1. cubic La₂Se₄Zn (space group Fd3̄m, cubic): r²SCAN+rVV10 La root mean square displacement (1D RMSD) at 298 K 0.118 angstrom, Zn root mean square displacement (1D RMSD) at 298 K 0.119 angstrom, Se root mean square displacement (1D RMSD) at 298 K 0.119 angstrom
2. rhombohedral O₆Sc₂TiV (space group R3, rhombohedral): r²SCAN+U Sc root mean square displacement (1D RMSD) at 298 K 0.065 angstrom, Ti root mean square displacement (1D RMSD) at 298 K 0.061 angstrom, V root mean square displacement (1D RMSD) at 298 K 0.060 angstrom, O root mean square displacement (1D RMSD) at 298 K 0.071 angstrom
3. cubic BiCu₆O₈ (space group Fm3̄m, cubic): r2SCAN Bi root mean square displacement (1D RMSD) at 298 K 0.065 angstrom, Cu root mean square displacement (1D RMSD) at 298 K 0.077 angstrom, O root mean square displacement (1D RMSD) at 298 K 0.081 angstrom
4. orthorhombic O₂Zr (space group Pnma, orthorhombic): r2SCAN Zr root mean square displacement (1D RMSD) at 298 K 0.058 angstrom, O root mean square displacement (1D RMSD) at 298 K 0.072 angstrom